DFT results

Within HISS, an O vacancy near the interface of HfO2/SiO2 on Si(001) (model 2) (0.6 Å into the amorphous SiO2 from interface 3, the second interface of SiO2 with HfO2, at a site bonded to 1 Hf + 1 Si, Fermi level at the VBM of Si, against O2 molecules) (remark: one site in one model; not checked against measurements) is found to have a ΔE<sub>f</sub>, charge state +1 of 5.94 eV and a ΔE<sub>f</sub>, charge state 0 of 6.12 eV.

Within RPBE//rev-vdW-DF2, cyclo[CCHCHCHCHCH] adsorbed on the mixed Si/Ti termination of C54-TiSi<sub>2</sub>(131), axes labelled a < b < c (remark: the same calculation in rev-vdW-DF2 missed its lab check) is found to have a formation energy (reference species: CH<sub>4</sub>(g), H<sub>2</sub>(g)) of 7.29 eV.

Within DD-PBE0, an O vacancy holding one H in amorphous Ga-Zn oxide (Ga:Zn = 5:1) (mean over sites, Fermi level at the conduction band minimum, against ½O2 and ½H2) (remark: a learned potential made the glass; not checked against measurements; at some sites another trap is over 1 eV lower) is found to have a ΔE<sub>f</sub> (charge -1) of 3.83 eV.

CH<sub>2</sub>N adsorbed on Al/Cu-terminated θ-CuAl<sub>2</sub>(101) was studied in rev-vdW-DF2 (remark: this method missed its lab check), where its E<sub>form</sub> (ref. CH<sub>4</sub>(g), NH<sub>3</sub>(g), H<sub>2</sub>(g)) equals 1.05 eV.

CF2 adsorbed on Pt(111) was studied in optB88-vdW//rev-vdW-DF2 (remark: the same calculation in rev-vdW-DF2 missed its lab check), where its E<sub>form</sub> (ref. HF(g), CH<sub>4</sub>(g), H<sub>2</sub>(g)) equals 1.86 eV.

AlH<sub>3</sub>I on the (001) face of Al/Cu-terminated η2-CuAl in the b < c < a setting was studied in RPBE//rev-vdW-DF2 (remark: the same calculation in rev-vdW-DF2 missed its lab check), where its formation energy with Al(s), HI(g) and H<sub>2</sub>(g) as reference states equals -2.13 eV.

an N vacancy near the Si<sub>3</sub>N<sub>4</sub>/polar-Al<sub>0.25</sub>Ga<sub>0.75</sub>N interfaces (1.4 Å into the Al0.25Ga0.75N from interface 1, the metal face, (0001), of Al0.25Ga0.75N against Si3N4, at a site bonded to 4 Ga, Fermi level at the VBM of Al0.25Ga0.75N, against N2 molecules) was studied in r2SCAN meta-GGA (remark: one site in one model; not checked against measurements), where its ΔE<sub>f</sub>, charge state +3 equals 1.19 eV, its ΔE<sub>f</sub>, charge state +2 equals 1.33 eV, its ΔE<sub>f</sub>, charge state +1 equals 1.36 eV, its ΔE<sub>f</sub>, charge state 0 equals 3.97 eV and its ΔE<sub>f</sub>, charge state -1 equals 6.87 eV.

near-interfacial interstitial C in a stack of nitrided SiO<sub>2</sub> on the polar faces of 4H-SiC (5.4 Å into the 4H-SiC from interface 2, the C face, (000-1), of 4H-SiC against nitrided SiO2, bonded to 1 C + 2 Si at charge +2, bonded to 4 Si at charge -2, Fermi level at the VBM of 4H-SiC, against graphite) was studied in HSE06 hybrid DFT (remark: one site in one model; not checked against measurements), where its ΔE<sub>f</sub>, charge state +2 equals 4.18 eV, its ΔE<sub>f</sub>, charge state +1 equals 4.93 eV, its ΔE<sub>f</sub>, charge state 0 equals 6.42 eV and its ΔE<sub>f</sub>, charge state -1 equals 9.12 eV.